Sc5As4Se (space group Immm), point defect Vac_Sc^{0} (site 1 of 3), 30-atom cell, from the pure elements; hybrid DFT (HSE06) (remark: doubtful: it includes the strain energy of another functional's geometry); defect formation enthalpy ΔH_f 3.56 eV
AlIn3Sb4 (space group C2), point defect Vac_Sb^{0} (next to 1 Al and 3 In), 48-atom cell, from the pure elements; hybrid DFT (HSE06) (remark: doubtful: it includes the strain energy of another functional's geometry); defect formation enthalpy ΔH_f 3.01 eV
Ga3InP2As2 (space group Pmm2), point defect Vac_As^{0} (next to 4 Ga), 32-atom cell, from the pure elements; PBEsol+D3 (remark: doubtful: it includes the strain energy of another functional's geometry); defect formation enthalpy ΔH_f 3.31 eV
antiperovskite AuRb3O (space group Pm-3m), point defect H_i^{0}, 40-atom cell, from the pure elements; MACE-MPA-0 (machine-learned potential); defect formation enthalpy ΔH_f 0.48 eV
Ga6As5Sb (space group Pmm2), point defect Vac_As^{0} (site 2 of 3), 24-atom cell, from the pure elements; DFT (PBEsol); defect formation enthalpy ΔH_f 2.88 eV
ZnCd5Mg2S8 (space group Cm), point defect Mg_i^{0}, 32-atom cell, from the pure elements; N12 (remark: doubtful: it includes the strain energy of another functional's geometry); defect formation enthalpy ΔH_f 1.91 eV
HgSnSe2 (space group R3m), point defect Vac_Se^{0} (next to 3 Hg), 28-atom cell, from the pure elements; rev-vdW-DF2; defect formation enthalpy ΔH_f 1.19 eV
Al2WTi4C3 (space group R3m), point defect W_Al^{0} (next to 6 Al and 6 Ti), 40-atom cell, from the pure elements; DFT (PBEsol); defect formation enthalpy ΔH_f 2.36 eV
Al3PdCo2Zr3 (space group P31m), point defect Al_Co^{0}, 27-atom cell, from the pure elements; DFT-LDA (remark: doubtful: it includes the strain energy of another functional's geometry); defect formation enthalpy ΔH_f 0.11 eV
BaCrNiAs2 (space group I-4m2), neutral Cr vacancy, 25-atom cell, from the pure elements; PET-OMat-S (machine-learned potential); defect formation enthalpy ΔH_f 0.37 eV
MgRa2Sb2 (space group Ibam), point defect Vac_Sb^{0}, 30-atom cell, from the pure elements; hybrid DFT (HSE06) (remark: doubtful: it includes the strain energy of another functional's geometry); defect formation enthalpy ΔH_f 3.62 eV
YLa2MgO (space group P4/mmm), point defect La_Mg^{0}, 40-atom cell, from the pure elements; r2SCAN+SOC; defect formation enthalpy ΔH_f 0.81 eV
Ga4Au3PdBa2 (space group P-4m2), point defect Vac_Ba^{0}, 30-atom cell, from the pure elements; PET-OMAD-S (machine-learned potential); defect formation enthalpy ΔH_f 3.04 eV
Mn3VTe8, neutral vanadium-on-manganese antisite defect in a sheet, 36-atom cell, from the pure elements; MACE-MPA-0 (machine-learned potential); defect formation enthalpy ΔH_f -0.25 eV
Zn3Ga2Si3N8 (space group Cmm2), neutral N vacancy (next to 1 Ga and 3 Si), 32-atom cell, from the pure elements; hybrid DFT (HSE06) (remark: doubtful: it includes the strain energy of another functional's geometry); defect formation enthalpy ΔH_f 5.52 eV
Ag3K2RbSb2 (space group R-3m), point defect Vac_Rb^{0}, 32-atom cell, from the pure elements; r2SCAN+D3(BJ) (remark: doubtful: it includes the strain energy of another functional's geometry); defect formation enthalpy ΔH_f 2.53 eV